Simulation summary

Task: estimate the r²SCAN result for an IrSi2Ti(0 1 0) slab (P2_1/m) (thickness t = 8.0 Å).
Answer: workfunction 4.86 eV

Q: What does optB88-vdW give for Ge2PbSe4Sn (P4/mmm)?
A: The compression modulus is 51 GPa.